barium metasilicate (No. 15), holes | HSE06+SOC (remark: The holes are so heavy that they may hop rather than move in bands, which the calculation assumes) | maximum power factor per unit relaxation time (PF/τ) at room temperature 3.9 ×10¹⁰ W/(m K² s) | maximum power factor per unit relaxation time (PF/τ) at 600 K 6.2 ×10¹⁰ W/(m K² s)
C20H12Cl2HgN2 (P2/c) | r2SCAN+rVV10 | magnitude of C<sub>Q</sub>(Hg) 294 MHz | highest Hg NQR frequency 149 MHz